DFT results

| compound | space group | method | E_f [eV/atom] | experiment |
|---|---|---|---|---|
| Pr₄Re₆O₁₉ | I23, no. 197 | r2SCAN meta-GGA | -2.4 | - |
| Y₂GaS | Cmcm, no. 63 | r2SCAN+rVV10 | -1.6 | - |
| Tl₂Ag₂SnTe₄ | P2/c, no. 13 | r2SCAN meta-GGA | -0.1 | - |
| Zr₆ON₂ | P4₂/mnm, no. 136 | r2SCAN meta-GGA | -1.6 | - |
| CdZn₇Se₈ | F-43m, no. 216 | HSE06 hybrid DFT | -0.8 | - |
| NaCd₂Bi₂ | P4/nmm, no. 129 | r2SCAN+rVV10 | -0.1 | - |
| Y₃Mg₂CrS₈ | R-3m, no. 166 | r2SCAN meta-GGA | -1.9 | - |
| Mg₂SnGeN₄ | Pmn2₁, no. 31 | r2SCANh | -0.6 | - |
| 1T-PtS₂ | P-3m1, no. 164 | r2SCAN+rVV10 | -0.5 | formation enthalpy -26 kcal/mol (298 K) |
| BiCo₂O₆ | P4₂/mnm, no. 136 | r2SCAN meta-GGA | -1.0 | - |
| Cu2MgSnSe4 | I-4 | HSE06 hybrid DFT | -0.7 | - |
| Sr2Ni5Zn5 | Cmmm | r2SCAN meta-GGA | -0.2 | - |
| KZnP | P4/nmm, no. 129 | r2SCAN meta-GGA | -0.5 | - |
| Pr₃Mg₂Zn₉ | Immm, no. 71 | r2SCAN+rVV10 | -0.3 | - |
| Sc₂AsTe | P6₃/mmc, no. 194 | r2SCAN meta-GGA | -1.5 | - |
| PaSbO₅ | C2/c, no. 15 | HSE06 hybrid DFT | -2.6 | - |